compound  system  method  remark  passivation reaction energy (negative if exothermic) exchanging atoms with orthorhombic S8 (Fermi level at mid-gap of amorphous InGaZnO4) [eV]  H2S passivation energy with H2 as by-product, negative when exothermic, Fermi level mid-gap in amorphous InGaZnO4 [eV]
an O vacancy with added S near the interface of amorphous Al2O3 on amorphous InGaZnO4  1.2 Å into the amorphous Al2O3 from interface 1  HISS  one site in one model; includes a wider rearrangement of the stack; a lower structure may be missing; not checked against measurements  2.29  2.78